Simulation summary

At the r2SCAN meta-GGA level, neutral Ag on the Au site (next to 3 Ag, 7 Au and 2 Pt) in orthorhombic Ag1 Au4 Pt1 (Cmc2₁, orthorhombic) (36-atom cell) shows a density of states within about 0.4 eV of the Fermi level of 0.331 states/eV per atom.
According to DFT (PBEsol), tetragonal Cr1 Mn3 V4 (P4/mmm, tetragonal) has a bulk modulus of 258 GPa.
At the r2SCAN meta-GGA level, a N-on-S substitution (2-fold site) in monoclinic ordered In₀.₅Al₀.₅S (C2/m, monoclinic) (1 in 16) shows a substitution energy of 1.76 eV.
According to r2SCAN+rVV10, the (010) surface of Na3SbCo2O6 (C2/m) (9.1 Å film) has a largest spin moment on one atom of 2.634 μB.
At the r2SCAN+D3(BJ) level, a Sb-on-S substitution (next to 3 Sn) in monoclinic S4 Se4 Sn3 V1 (P2/m, monoclinic) (1 in 8) shows a density of states within about 0.4 eV of the Fermi level of 0.203 states/eV per atom, a spin polarisation near the Fermi level of 40.06 %, a net spin moment of the cell of 2.959 μB and a largest spin moment on one atom of 1.689 μB.
At the r2SCAN meta-GGA level, monoclinic Pd1 Pt1 Se2 Te2(010) (P2₁/c, monoclinic) (16.3 Å film) shows a work function of 5.01 eV.
According to DFT (PBEsol), the (10-10) surface of ThPtAl (P-62m) (18.7 Å film) has a calculated band gap of 0.00 eV.
At the HSE06 hybrid DFT level, hexagonal Al3 Cu2 Ni1 Y3(101̄0) (P6̄2m, hexagonal) (18.0 Å film) (remark: doubtful: it includes the strain energy of another functional's geometry) shows a surface energy of 1.43 J/m².